Task: estimate the DFT-r2SCAN result for Ni13Co2 (C2/m).
Answer: cell volume per atom 10.5 A^3/atom

Q: What does rSCAN give for RaAgSF (No. 129)?
A: The cell volume per atom is 22.3 A^3/atom.